Calculated properties

With SCAN, we obtain for Ga<sub>2</sub>GeTe<sub>4</sub> (space group I-4m2) (using the GeSc<sub>2</sub>Te<sub>4</sub> cell parameters) a DOS within ~0.2 eV of E<sub>F</sub> of 0.564 states/eV per atom.

With WC, we obtain for MoPt (space group P-6m2) (-3% biaxial strain in the (0001) plane) a DOS within ~0.2 eV of E<sub>F</sub> of 0.769 states/eV per atom, an average electron speed at the Fermi level of 5.851 10⁵ m/s, an energy difference ΔE with respect to the unstrained lattice of 52.20 meV per atom and an average in-plane normal stress (+ tensile, − compressive) of -18.64 GPa.

With DFT-PBE, we obtain for Zr2TiNbC2Si2 (space group Pmm2) a DOS within ~0.2 eV of E<sub>F</sub> of 0.520 states/eV per atom.

With DFT-PBEsol, we obtain for Au<sub>2</sub>Th (space group P6/mmm) (P = 1.5 GPa) a DOS within ~0.2 eV of E<sub>F</sub> of 0.597 states/eV per atom and an average electron speed at the Fermi level of 4.991 10⁵ m/s.